First-principles data

Task: estimate the r2SCAN result for BaCa$_{3}$Zn in P2$_{1}$/m.
Answer: field gradient Vzz (Ba) -4.93 ×10²¹ V/m², field gradient's asymmetry (Ba) 0.81, quadrupole coupling size (Ba) 28.1 MHz, highest NQR line (Ba) 15.5 MHz, field gradient Vzz (Zn) -1.05 ×10²¹ V/m² and field gradient's asymmetry (Zn) 0.23

Task: estimate the r²SCAN+rVV10 result for silicon monotelluride in Cmc2$_{1}$.
Answer: field gradient Vzz (Si) -3.07 ×10²¹ V/m², field gradient's asymmetry (Si) 0.62, field gradient Vzz (Te) -58.2 ×10²¹ V/m² and field gradient's asymmetry (Te) 0.39

Task: estimate the r²SCAN+rVV10 result for KAgMg$_{2}$Cl$_{6}$ in C2/c.
Answer: field gradient Vzz (Mg) -0.49 ×10²¹ V/m², field gradient's asymmetry (Mg) 0.75, quadrupole coupling size (Mg) 2.35 MHz and highest NQR line (Mg) 0.647 MHz

Q: What does r²SCAN+rVV10 give for CaMgSe$_{2}$ in Cmcm?
A: The field gradient Vzz (Ca) is -0.57 ×10²¹ V/m², the field gradient's asymmetry (Ca) is 0.82, the quadrupole coupling size (Ca) is 0.562 MHz, the highest NQR line (Ca) is 0.112 MHz, the field gradient Vzz (Mg) is -1.37 ×10²¹ V/m² and the field gradient's asymmetry (Mg) is 0.05.

Task: estimate the r²SCAN+rVV10 result for CeSe2S in P2_1/m, no. 11.
Answer: field gradient Vzz (S) -0.85 ×10²¹ V/m², field gradient's asymmetry (S) 0.93, quadrupole coupling size (S) 1.43 MHz and highest NQR line (S) 0.811 MHz

Task: estimate the r2SCAN result for La$_{5}$AgGa$_{2}$ in I4/mcm.
Answer: field gradient Vzz (Ag) -4.05 ×10²¹ V/m², field gradient's asymmetry (Ag) 0.00, field gradient Vzz (Ga) 1.49 ×10²¹ V/m², field gradient's asymmetry (Ga) 0.29, quadrupole coupling size (Ga) 6.14 MHz and highest NQR line (Ga) 3.11 MHz

Task: estimate the r2SCAN result for Mg$_{2}$Hg$_{2}$SF$_{6}$ in Fd-3m.
Answer: field gradient Vzz (Mg) 0.137 ×10²¹ V/m², field gradient's asymmetry (Mg) 0.00, quadrupole coupling size (Mg) 0.660 MHz, highest NQR line (Mg) 0.198 MHz, field gradient Vzz (S) 0.00 ×10²¹ V/m² and field gradient Vzz (F) 2.31 ×10²¹ V/m²

Task: estimate the r²SCAN+rVV10 result for C$_{34}$H$_{20}$N$_{2}$O$_{8}$ in P-1.
Answer: field gradient Vzz (N) -7.25 ×10²¹ V/m², field gradient's asymmetry (N) 0.24, quadrupole coupling size (N) 3.58 MHz and highest NQR line (N) 2.90 MHz

Q: What does r2SCAN give for Sc$_{6}$HfS$_{8}$ in Fm-3m?
A: The field gradient Vzz (Sc) is -0.56 ×10²¹ V/m², the field gradient's asymmetry (Sc) is 0.07, the quadrupole coupling size (Sc) is 3.00 MHz, the highest NQR line (Sc) is 0.643 MHz and the field gradient Vzz (Hf) is 0.00 ×10²¹ V/m².

Q: What does r2SCAN give for Sr$_{2}$AmVO$_{6}$ in Fm-3m?
A: The field gradient Vzz (Sr) is -0.52 ×10²¹ V/m², the field gradient's asymmetry (Sr) is 0.00, the quadrupole coupling size (Sr) is 3.85 MHz, the highest NQR line (Sr) is 0.642 MHz, the field gradient Vzz (V) is 2.17 ×10²¹ V/m² and the field gradient's asymmetry (V) is 0.00.

Task: estimate the r²SCAN+rVV10 result for AgIn3P2Se2 in P-4m2.
Answer: field gradient Vzz (Ag) -4.09 ×10²¹ V/m², field gradient's asymmetry (Ag) 0.00, field gradient Vzz (P) 0.116 ×10²¹ V/m², field gradient's asymmetry (P) 0.97, field gradient Vzz (Se) -18.9 ×10²¹ V/m² and field gradient's asymmetry (Se) 0.49

Q: What does r2SCAN give for Pd$_{2}$CuAg in R-3m?
A: The field gradient Vzz (Cu) is -1.89 ×10²¹ V/m², the field gradient's asymmetry (Cu) is 0.00, the quadrupole coupling size (Cu) is 10.0 MHz, the highest NQR line (Cu) is 5.02 MHz, the field gradient Vzz (Ag) is -2.59 ×10²¹ V/m² and the field gradient's asymmetry (Ag) is 0.00.

Task: estimate the r2SCAN result for NbRu6Al5 in Immm.
Answer: field gradient Vzz (Nb) -0.60 ×10²¹ V/m², field gradient's asymmetry (Nb) 0.01, quadrupole coupling size (Nb) 4.63 MHz and highest NQR line (Nb) 0.771 MHz

Q: What does r2SCAN give for CaEuAu$_{2}$In$_{4}$ in Amm2?
A: The field gradient Vzz (Ca) is 1.77 ×10²¹ V/m², the field gradient's asymmetry (Ca) is 0.72, the quadrupole coupling size (Ca) is 1.75 MHz, the highest NQR line (Ca) is 0.353 MHz, the field gradient Vzz (Eu) is 9.90 ×10²¹ V/m² and the field gradient's asymmetry (Eu) is 0.66.

Q: What does r2SCAN give for Sr$_{2}$Ti$_{2}$SbAsOF$_{2}$ in I4mm?
A: The field gradient Vzz (O) is -1.20 ×10²¹ V/m², the field gradient's asymmetry (O) is 0.09, the quadrupole coupling size (O) is 0.741 MHz, the highest NQR line (O) is 0.222 MHz, the field gradient Vzz (F) is 0.81 ×10²¹ V/m² and the field gradient's asymmetry (F) is 0.24.

Q: What does r²SCAN+rVV10 give for C$_{22}$H$_{13}$F in P2$_{1}$?
A: The field gradient Vzz (F) is 27.4 ×10²¹ V/m² and the field gradient's asymmetry (F) is 0.20.